DFT results

- antifluorite dimagnesium carbide, (001) plane strained biaxially by -2.25%, remaining dimensions unchanged: TASK calculated bandgap 1.3 eV
- intermetallic Pt3Ni4 (space group C2/m): DFT (r2SCAN) calculated density 15.19 g/cm^3, average nearest-neighbor distance 2.557 Å, a 8.130 Å, lattice constant b 3.764 Å, c 5.941 Å, lattice angle β of the conventional cell 99.56 °